Calculations on TaMoS2Te2 (P-6m2, #187) with r2SCAN yield a density of states within about 0.4 eV of the Fermi level of 0.498 states/eV per atom. Calculations on V2N3 (P-3m1) with r2SCAN yield a density of states within about 0.4 eV of the Fermi level of 0.465 states/eV per atom. Calculations on In substituting for Sn in Au5Sn (R32) (1 in 4) with LDA (remark: doubtful) yield a density of states within about 0.4 eV of the Fermi level of 0.300 states/eV per atom. Calculations on CsCl-type AlRu with PBEsol yield a density of states within about 0.4 eV of the Fermi level of 0.736 states/eV per atom.